DFT results

Formula	Space group	System	Functional	Ionization energy [eV]
Y2SSe2	P-6m2	(11-20) surface, 8.8 Å film	HSE06@PBE	4.63
ZrO2	P42/nmc	(100) surface, 5.4 Å film	PBE0@PBE	6.25